Calculations on P solute at the Σ13 (320)/[001] symmetrical tilt grain boundary of fcc Cu (Cu substitutional site, 1.7 Å off the boundary plane, 1 solute/0.69 nm²) with r²SCAN (remark: this method missed its lab check) yield an impurity segregation energy with respect to the substitutional position in bulk Cu (negative = attractive) of -0.29 eV.